DFT results

At the PBE level, TiO2(B) in C2/m shows a minimum nearest-neighbour distance for Ti of 1.774 Å.